1. Hf2Zr3Al [Pmc21]: r²SCAN shortest Zr–Zr bond length 2.97 angstrom, distance between the nearest hafnium and aluminum atoms 2.98 angstrom, distance between the nearest hafnium and zirconium atoms 3.11 angstrom
2. Fr<sub>2</sub>RbYCl<sub>6</sub> [Fm-3m, No. 225]: r2SCAN+rVV10 distance between the nearest yttrium and chlorine atoms 2.62 angstrom, distance between the nearest rubidium and chlorine atoms 3.05 angstrom, distance between the nearest francium and chlorine atoms 4.01 angstrom